the reaction C2H5* → CH3* + CH2* on Si-terminated PtSi(011) (axes b < a < c) / optB88-vdW//rev-vdW-DF2 (remark: not checked against measurements) / ΔE of reaction with adsorbates at infinite separation: 0.36 eV
O-site F dopant in amorphous InGaZnO (In/Ga/Zn = 1/1/2), charge -1, as a fluoride ion, with two electrons trapped near it, with F bonded to Ga at 2.00 Å, Zn at 2.07 Å, Zn at 2.16 Å / DFT-r2SCAN (remark: a learned potential made the glass; in a larger cell the conduction band may take its electrons; the ion has left its site, so it's more like an interstitial near a neutral vacancy) / highest harmonic wavenumber of the defect with the host atoms frozen: 354 1/cm / Bader charge on that F atom: -0.80 e
HNEtMe adsorbed on amorphous SiO2 with 4.1 OH per nm², coverage 0.69 per nm², reacted: C3H10N (with H from the surface, unbound) / ωB97M-V//r2SCAN+rVV10 (remark: the same calculation in r2SCAN+rVV10 missed its lab check; one small patch, and a learned potential made the glass; the surface is metastable, as it has a lower form; other products may be lower) / reaction energy for chemisorption from the gas, with reaction at the surface (negative = exothermic): -1.04 eV
CH3C(C)C(C)CHCHCC(a) → CH2C(C)C(C)CHCHCC(a) + H(a) on the Ru(0001) facet / rev-vdW-DF2 (remark: this method missed its lab check) / energy barrier for the surface reaction from the adsorbed initial state: 0.79 eV
AuAl2 (space group Fm-3m), point defect V_Al / DFT-PBEsol (remark: the same calculation in r2SCAN missed its lab check on diffusion in compounds) / effective formation energy at 300 °C and exact stoichiometry: 1.62 eV
AlAs (space group F-43m), slip by 1/2[1-10] on the (111) plane, shuffle set, n = 10×10²⁰ cm⁻³ / DFT-r2SCAN (remark: not checked against measurements) / unstable SFE with out-of-plane relaxation only: 1058 mJ/m² / fractional slip displacement at the energy maximum, relaxed only along the plane normal: 0.5 / peak restoring shear stress from the GSFE curve, normal-only relaxation: 8.53 GPa
4H-SiC(0001), with one H on each top Si atom, reaction Si-H* + Si2Cl6 → Si-Si(SiCl3)Cl2* + HCl (ligand exchange on a hydrogen-ended surface; SiCl3 = trichlorosilyl), cell area 0.98 nm² / transition-state theory on r2SCAN+rVV10 (remark: not checked against measurements; on the hexagonally stacked one of this polytype's two terraces) / log_10 k(300 °C) for barrier crossing by the adsorbed reactant (k in s⁻¹): -17.4 / log_10 k(400 °C) for barrier crossing by the adsorbed reactant (k in s⁻¹): -12.9
electron-induced cleavage of a free TiF(NH2) molecule into neutral TiF, the NH2⁺ fragment ion and 2 outgoing electrons / r2SCAN-D4//ωB97X-D3(BJ) (remark: not checked against measurements) / Eth (thermochemical, 0 K): 15.03 eV
dissociation of [In(C6H4O2)(H2O)4]⁺ into [In(C6H4O2)(OH)(H2O)3] and H⁺ in aqueous solution, ligand, in any protonation state: catecholate / DLPNO-CCSD(T)/CBS//B3LYP-D4 plus ωB97M-V/SMD solvation with no outer waters and a literature proton hydration energy (remark: the same calculation in ωB97M-V/SMD missed its lab check; the method's mean absolute error on like measurements is 4.4 log units) / −log Ka at 25 °C: 3.9
Ge-doped Cu(100) (one substitutional Ge in the topmost layer) / BEEF-vdW on rescaled rev-vdW-DF2 geometries (remark: the same calculation in rev-vdW-DF2 missed its lab check on pure metals) / E_f(Ge_Cu) with respect to solid Ge and Cu: -0.44 eV / energy of the impurity at this site relative to the same kind of site 5.4 Å deep (negative means more stable here): -0.45 eV
isolated neutral Xe–Re atom pair, lowest electronic state found, relative to the separated-atom limit / scalar-relativistic r2SCAN (remark: not checked against measurements; lacks spin-orbit coupling, which matters here) / interatomic potential at 3.25 Å: 0.154 eV / interatomic potential at 3.5 Å: 0.075 eV / interatomic potential at 3.75 Å: 0.032 eV
diamond-cubic Ge, point defect B_i, net charge +1 e / DFT-r2SCAN / boron–germanium distance for the 2 closest germanium neighbors: 2.15 Å / k_stretch(B–Ge) for the 2 nearest Ge atoms: 5.9 eV/Å² / interatomic distance r(B–Ge) to the 3rd through 5th closest Ge atoms: 2.35 Å / k_stretch(B–Ge) for the 3rd–5th nearest Ge: 1.7 eV/Å²
a-Al2O3 slab with 7.2 surface OH per nm², reaction [C4H10O3P]* + Mo(PhEt)2 → [C4H10O3P]Mo(PhEt)* + PhEt (Mo(PhEt)2 = bis(ethylbenzene)molybdenum) at a full inhibitor layer of butylphosphonic acid (bound by BuPO3H2 + OH* → PC4H10O3* + H2O; 5.4 per nm²), supercell area 1.11 nm², p_gas = 10 Pa / transition-state theory on rev-vdW-DF2//r2SCAN+rVV10 (remark: not checked against measurements; from a constrained structure, not a true saddle; one patch of a glass that a learned potential made; the constraint may raise the top; the reference layer relaxed to a lower form; the slab has a lower form; with estimated vibrations) / log10 of the fraction of impinging molecules that react at 250 °C: -39.8
bixbyite In2O3 (space group Ia-3), point defect Cu_In, In site, CN = 6 (O), d_avg = 2.18 Å, M = 3 μB (q = +1), 2 μB (q = 0) / DFT-HSE06 (remark: the spin is unsure; such values missed their lab check) / effective vibrational energy ħΩ of the charge +1 state along the +1/0 configuration coordinate: 24 meV / reorganisation energy λ for q = 0, starting at the q = +1 equilibrium geometry: 1.04 eV / mean number of phonons emitted (Huang–Rhys factor) on relaxing in charge state 0 from the charge +1 geometry: 29 / effective vibrational energy ħΩ of the charge 0 state along the +1/0 configuration coordinate: 32 meV / emission FWHM at 0 K for electron capture in charge state +1: 0.47 eV
reaction step from WOCl4* and Si(CH3)3* to WOCl3* and SiCl(CH3)3* on the W(110) facet / rev-vdW-DF2 (remark: this method puts whole depositions too far uphill) / ΔE of reaction with adsorbates at infinite separation: 0.30 eV
a-InGaZnO4, O atom (bonded to 2 In, 1 Ga and 1 Zn; 3.63 Å from the defect) at an O vacancy (charge +2; the missing O was bonded to 3 In and 1 Zn; nearest metals In at 2.1 Å, Zn at 2.2 Å, In at 2.4 Å, In at 2.9 Å and Ga at 3.0 Å) / LAK on r2SCAN geometries (remark: such values missed their lab check; a learned potential made the glass) / ¹⁷O quadrupole coupling C_Q (eQV_zz/h): 1.78 MHz
NH2(ads) on N-precovered Rh(111) with an N areal density of 6.0 × 10^14 cm⁻², supercell area of 1.01 nm² / rev-vdW-DF2 (remark: the layer has a lower arrangement that the search missed) / q_Bader(ads): -0.16 e / work-function difference between the surface with and without the adsorbate: -0.50 eV / highest harmonic vibrational frequency of the adsorbate: 3425 1/cm
amorphous multicomponent oxide with In, Ga and Zn cations in a mole ratio of 3:2:1, O atom (bonded to 2 In and 1 Zn at 2.01 to 2.10 Å), quenched sample no. 2, free of defects / r2SCAN with semicore states (remark: such values missed their lab check; a learned potential made the glass) / ¹⁷O quadrupole coupling C_Q (eQV_zz/h): 4.10 MHz
additional In atom in organosilicate glass (SiCOH) containing one CH3 group for every three Si, +1 charge state, average over supercells / DFT-r2SCAN (remark: the glass is a bond-switching model) / Bader charge on the indium (In) atom at the migration transition state: 0.90 e / net spin moment at the migration saddle point: 0 Bohr magnetons / distance from In to its nearest atom at the transition state of migration: 2.58 Å / distortion energy of the amorphous matrix at the saddle point for migration: 0.39 eV
amorphous multicomponent oxide with In, Ga and Zn cations in a mole ratio of 10:1:1, In atom (bonded to 6 O; 2.63 Å from the defect) at interstitial H (charge -1; as a hydroxyl; nearest metals In at 2.6 Å, In at 2.7 Å, In at 2.7 Å, In at 2.8 Å and In at 2.9 Å) / HSE06 on r2SCAN geometries (remark: such values missed their lab check, which had only other elements; a learned potential made the glass; it may ionize in a larger cell; metals trap two of the electrons, and in HSE06 such forms are almost never as stable as charge +1) / ¹¹⁵In NMR quadrupolar coupling parameter C_Q: 82 MHz
gas-phase reaction InCl2(NHiPr) → InHCl2 + HN=CMe2 / PBE0-D3(BJ) (remark: not checked against measurements) / one-step enthalpic barrier at 298 K: 130.1 kJ mol⁻¹ / entropy of activation at 298 K and 1 bar (one step): -12 J/(mol K)
N on O's site in amorphous In-Ga-Zn oxide (In:Ga:Zn = 3:1:2), at an O site originally bonded to Zn at 1.93 Å, In at 2.17 Å, Zn at 2.22 Å, In at 2.26 Å / HISS (remark: a learned potential made the glass; not checked against measurements, and a related check on crystals missed; a single hole may be bound too weakly; one site in one model) / donor level (+1/0) below Ec: 0.96 eV / acceptor level (0/-1) below Ec: 0.66 eV / donor level (+1/0) above Ev: 1.91 eV / acceptor level (0/-1) above Ev: 2.21 eV
amorphous Si2N2O with 1.7 NH2, 3.4 OH and 3.4 NH per nm², recoil ejection of OH from the surface, 7.624 eV center-of-mass recoil of OH along the outward normal, with its O atom 1.02 Å below the highest atom and 1 O-Si bond to the substrate, cell area 1.18 nm², T = 0 K, one trajectory / r2SCAN molecular dynamics (remark: a learned potential made the glass) / potential energy gain after 5.84 fs: 1.42 eV / potential energy gain after 12.97 fs: 3.29 eV / potential energy gain after 20.83 fs: 4.60 eV / potential energy gain after 31.49 fs: 5.46 eV / potential energy gain after 44.96 fs: 5.98 eV / potential energy gain after 62.96 fs: 6.35 eV
interstitial O in non-crystalline In-Ga oxide of metal ratio In:Ga = 1:2, site forming a peroxide in charge state 0, one O bonded to Ga (1.83 Å) and In (2.26 Å), the other to two In (2.14 and 2.45 Å), Fermi level at the CBM, relative to ½O2 / HISS (remark: a learned potential made the glass; not checked against measurements, and a related check on crystals missed; one site in one model; includes a lasting rearrangement of the glass) / defect formation energy, q = -2: -2.20 eV